{"formula": "Y4Zr3O12", "sg": "P-1", "case": "temperature: 300, mass of: Y, mass: 45.0", "xc": "Boltzmann equation in r²SCAN, with Y's mass set to 45", "r2SCAN Boltzmann-transport lattice thermal conductivity κ_lat at 300 K, averaged over x, y and z, with the mass of one element artificially changed [W/(m K)]": 6.32, "lattice thermal conductivity along the most conductive direction at 300 K (BTE, r2SCAN, atomic mass of one element changed) [W/(m K)]": 7.54, "κ_lat along the lowest-conductivity axis (T = 300 K, BTE, r²SCAN, mass of one atomic species changed) [W/(m K)]": 5.37, "r2SCAN-BTE phonon thermal conductivity anisotropy factor (highest/lowest direction) at 300 K after changing the atomic mass of one element": 1.40, "direction-averaged κL at 300 K without isotope scattering (r2SCAN phonon BTE, modified atomic mass for one element) [W/(m K)]": 6.35, "average frequency-normalised phonon broadening at 300 K from Boltzmann transport in r2SCAN with a modified mass for one element [%]": 1.85}
{"formula": "Hf2BeAs2", "sg": "P6_3/mmc", "case": "(20-23) face", "xc": "DFT-r2SCAN", "remark": "perhaps lowered by a distortion", "γ_surf [J/m²]": 0.78}
{"formula": "Nb4SiBi2", "sg": "I4/mcm", "xc": "Meep, on r²SCAN", "contrast for dense lines and spaces on the mask [%]": 92.7, "mask ΔBF between two pitches [nm]": 8.1}
{"formula": "Li13Mg3Pd5Ge5Te3", "sg": "R3m", "xc": "DFT-PBEsol", "compression modulus [GPa]": 54}